First-principles data

ωB97M(2) with measured sublimation enthalpies predicts that the reaction Ni(Me-amd)2(g) + 7 CH3CH2OH(g) → Ni(s) + 7 CH2CHOH(g) + 2 N2(g) + 8 CH4(g) (Me-amd: N,N'-dimethylacetamidinate) (remark: the same calculation in ωB97M-V missed its lab check) has a reaction enthalpy at 298 K of 1.24 eV.
ωB97M-V with measured sublimation enthalpies and rev-vdW-DF2's formation energy of the solid gives the reaction TiI₄(g) + 4 SiH₂Cl₂(g) → TiSi₂(s) + 2 SiI₂(g) + 8 HCl(g), per TiI₄ consumed (remark: this method missed its lab check) a reaction enthalpy at 298 K of 7.77 eV.
ωB97M(2) with measured sublimation enthalpies and rev-vdW-DF2's formation energy of the solid gives the reaction Ru(CO)5(g) + Al(CH3)3(g) → RuAl(s) + 3/2 C2H6(g) + 5 CO(g) (remark: the same calculation in ωB97M-V missed its lab check) a reaction enthalpy at 298 K of 0.36 eV.
ωB97M(2) with measured sublimation enthalpies and rev-vdW-DF2's formation energy of the solid gives the reaction Ni(CH2CHCH2)Cp(g) + 2 SiH3Cl(g) → NiSi(s) + CpH(g) + CH3CHCH2(g) + SiCl2(g) + 2 H2(g) (remark: the same calculation in ωB97M-V missed its lab check) a reaction enthalpy at 298 K of 0.69 eV.
ωB97M(2) with measured sublimation enthalpies and rev-vdW-DF2's formation energy of the solid predicts that the reaction Ni(iPr-dad)2(g) + 1/2 [AlCl3]2(g) + 3/2 H2(g) → NiAl(s) + 2 iPr-dad(g) + 3 HCl(g) (iPr-dad: 1,4-diisopropyl-1,4-diazabutadiene) (remark: the same calculation in ωB97M-V missed its lab check) has a reaction enthalpy at 298 K of 3.01 eV.
ωB97M-V with measured sublimation enthalpies and rev-vdW-DF2's formation energy of the solid gives the reaction MoO₂Cl₂(g) + Si₂Cl₆(g) + 6 H₂(g) → MoSi₂(s) + 8 HCl(g) + 2 H₂O(g) (remark: this method missed its lab check) a reaction enthalpy at 298 K of 1.75 eV.
CCSD(T) with measured sublimation enthalpies gives the reaction Ru(C2H5)Cp(CO)2(g) + 71/12 O3(g) → Ru(s) + 9 CO2(g) + 13/4 H2(g) + 7/4 H2O(g) a reaction enthalpy at 298 K of -47.72 eV.
CCSD(T) with measured sublimation enthalpies and rev-vdW-DF2's formation energy of the solid gives the reaction Cu(P(CH3)3)Cp(g) + 3 AlH3(N(CH3)3)(g) → CuAl2(s) + AlCp(g) + 3 N(CH3)3(g) + P(CH3)3(g) + 9/2 H2(g) a reaction enthalpy at 298 K of 0.83 eV.
CCSD(T) with measured sublimation enthalpies gives the reaction WO2Cl2(g) + CH3OH(g) → W(s) + CO2(g) + 2 HCl(g) + H2O(g) a reaction enthalpy at 298 K of 1.01 eV.
ωB97M-V with measured sublimation enthalpies gives the reaction MoCp(CO)2(NO)(g) + 1/9 NH3(g) → Mo(s) + 5/6 CpH(g) + 17/6 CO(g) + 5/9 N2(g) + 1/6 H2O(g) (remark: this method missed its lab check) a reaction enthalpy at 298 K of -0.92 eV.
ωB97M-V with measured sublimation enthalpies predicts that the reaction Ir(CH2CHCH2)3(g) + 21/2 chd(g) → Ir(s) + 21/2 C6H6(g) + 9 CH4(g) (chd: 1,3-cyclohexadiene) (remark: this method missed its lab check) has a reaction enthalpy at 298 K of -12.43 eV.
ωB97M-V with measured sublimation enthalpies and rev-vdW-DF2's formation energy of the solid gives the reaction CoCp2(g) + 2 SiH2I2(g) → CoSi2(s) + 2/3 CpH(g) + 10/3 C2H2(g) + 5/3 H2(g) + 2 I2(g) (remark: this method missed its lab check) a reaction enthalpy at 298 K of 6.78 eV.
ωB97M-V with measured sublimation enthalpies predicts that the reaction Cu(P(CH3)3)Cp(g) + 1/2 CH3CH2OH(g) → Cu(s) + CpH(g) + P(CH3)3(g) + 1/2 CH3CHO(g) (remark: this method missed its lab check) has a reaction enthalpy at 298 K of 0.13 eV.
ωB97M-V with measured sublimation enthalpies predicts that the reaction Rh(Me-amd)(CO)2(g) → Rh(s) + CH3NC(CH3)NCH2(g) + 2 CO(g) + 1/2 H2(g) (Me-amd: N,N'-dimethylacetamidinate) (remark: this method missed its lab check) has a reaction enthalpy at 298 K of 1.14 eV.
CCSD(T) with measured sublimation enthalpies and rev-vdW-DF2's formation energy of the solid gives the reaction Sc(Me-amd)Cp2(g) + 5/2 [AlI3]2(g) + 6 H2(g) → Al3Sc(s) + 2 AlCp(g) + CH3NCCH2(g) + HCN(g) + 15 HI(g) (Me-amd: N,N'-dimethylacetamidinate) a reaction enthalpy at 298 K of 24.15 eV.
CCSD(T) with measured sublimation enthalpies predicts that the reaction Pt(CH3)2(CO)2(g) + 7/2 O2(g) → Pt(s) + 2 CO2(g) + 2 CO(g) + 3 H2O(g) has a reaction enthalpy at 298 K of -15.51 eV.